compound & symmetry & theory & result & observed \\
\hline
Mg$_{4}$B$_{6}$O$_{12}$Te & I-43m, no. 217 & r²SCAN & D$_{calc}$ 3.36 g/cc; signed distance to the hull of all other phases (positive above) 27 meV/atom; cohesive energy 6.06 eV per atom & - \\
BeSiN$_{2}$ (beryllium silicon nitride) & Pmc2$_{1}$, no. 26 & r²SCAN & D$_{calc}$ 3.26 g/cc; signed distance to the hull of all other phases (positive above) -139 meV/atom; cohesive energy 5.91 eV per atom & BeSiN2 (wurtzite, P63mc): density = 3.24 g/cm³ (calculated from lattice parameters, X-ray) \\
Ga$_{2}$SrBa$_{4}$Li$_{2}$P$_{4}$H$_{2}$S$_{2}$ & Pm, no. 6 & r²SCAN & D$_{calc}$ 3.94 g/cc; signed distance to the hull of all other phases (positive above) 54 meV/atom; cohesive energy 3.73 eV per atom & - \\
Re$_{4}$PS$_{8}$Br$_{2}$ & P-1, no. 2 & r2SCAN+rVV10 & D$_{calc}$ 6.01 g/cc; signed distance to the hull of all other phases (positive above) 18 meV/atom; cohesive energy 4.73 eV per atom & - \\
Co7Pt & Fm-3m & r²SCAN & D$_{calc}$ 10.90 g/cc; signed distance to the hull of all other phases (positive above) 49 meV/atom; cohesive energy 4.85 eV per atom; density of states at the Fermi level 0.81 per eV per atom & - \\
Cd2TeS & P-4m2 & r²SCAN & D$_{calc}$ 5.33 g/cc; signed distance to the hull of all other phases (positive above) 41 meV/atom; cohesive energy 2.48 eV per atom & - \\
ZnPo & F-43m & r²SCAN & D$_{calc}$ 7.20 g/cc; signed distance to the hull of all other phases (positive above) -304 meV/atom; cohesive energy 2.14 eV per atom & density = 7.2 g/cm³ (sphalerite) \\
Th$_{3}$YC$_{2}$As$_{2}$ & C2, no. 5 & r²SCAN & D$_{calc}$ 9.38 g/cc; signed distance to the hull of all other phases (positive above) 170 meV/atom; cohesive energy 6.26 eV per atom; density of states at the Fermi level 0.47 per eV per atom & - \\
Pb$_{4}$Te$_{2}$SeS & R-3m, no. 166 & r2SCAN+rVV10 & D$_{calc}$ 8.06 g/cc; signed distance to the hull of all other phases (positive above) 16 meV/atom; cohesive energy 3.44 eV per atom & - \\
Fe$_{4}$GeSe$_{6}$ & P-4m2, no. 115 & r²SCAN & D$_{calc}$ 4.93 g/cc; signed distance to the hull of all other phases (positive above) 36 meV/atom; cohesive energy 3.79 eV per atom & - \\
Sn$_{2}$SbO$_{6}$ & P4$_{2}$/mnm, no. 136 & r²SCAN & D$_{calc}$ 6.67 g/cc; signed distance to the hull of all other phases (positive above) 108 meV/atom; cohesive energy 4.54 eV per atom; density of states at the Fermi level 0.23 per eV per atom & - \\
Ga$_{12}$Zn$_{5}$O$_{2}$N$_{14}$ & Pnnm, no. 58 & r²SCAN & D$_{calc}$ 5.91 g/cc; signed distance to the hull of all other phases (positive above) 28 meV/atom; cohesive energy 4.11 eV per atom & - \\
MgMnGe3O8 & P63mc & r2SCAN+U & D$_{calc}$ 5.09 g/cc; signed distance to the hull of all other phases (positive above) 65 meV/atom & - \\
KAsP$_{2}$O$_{7}$ & P-1, no. 2 & r²SCAN & D$_{calc}$ 2.76 g/cc; signed distance to the hull of all other phases (positive above) 18 meV/atom; cohesive energy 4.88 eV per atom & - \\
Sn$_{5}$InIr$_{4}$TiSc$_{4}$Li$_{5}$ & I-4, no. 82 & r²SCAN & D$_{calc}$ 8.43 g/cc; signed distance to the hull of all other phases (positive above) 13 meV/atom; cohesive energy 4.51 eV per atom & - \\
Dy$_{5}$Se$_{6}$S & C2/m, no. 12 & r2SCAN+rVV10 & D$_{calc}$ 7.30 g/cc; signed distance to the hull of all other phases (positive above) 2 meV/atom; density of states at the Fermi level 0.11 per eV per atom & - \\